| Crystal | Theory | CF<sub>4</sub> binding strength [kJ/mol] | NF<sub>3</sub> binding strength [kJ/mol] | Largest included sphere diameter [Å] | Restricting pore diameter [Å] |
|---|---|---|---|---|---|
| Zn<sub>2</sub>(O₂C–C≡C–CO₂)₂(dabco) | PBE-D3 | 19.8 | 18.5 | 6.91 | 5.7 |